Simulation summary

- carborundum in P6_3mc, stacking fault (2,3) on (0001), 6H polytype, Zhdanov symbol read in the direction of the Si-terminated face: HSE06 on r2SCAN geometries step in an electron's potential energy across the fault (going towards the cation face) 0.045 eV